CoPd2Hg (I4/mmm, tetragonal) | PBEsol | ΔEf 0.04 eV per atom
SeCl4 (I-43m, cubic) | r2SCAN+D4 | ΔEf -0.49 eV per atom; vs experiment: SeCl4 (C2/c): formation enthalpy -188.3 kJ/mol, or -0.3903 eV/atom (298 K)
MnAu3B (Pmmn, orthorhombic) | r2SCAN | ΔEf -0.15 eV per atom
Ba2AsI (R-3m, rhombohedral) | PBE | ΔEf -1.51 eV per atom
CsH4F5 (I4_1/a, tetragonal) | r2SCAN | ΔEf -2.00 eV per atom
Fe3PtB (Pm-3m, cubic) | r2SCAN | ΔEf 0.04 eV per atom
KBS2O8 (P-4, tetragonal) | r2SCAN | ΔEf -1.71 eV per atom
CsLuS2 (R-3m, rhombohedral) | r2SCAN+rVV10 | ΔEf -2.13 eV per atom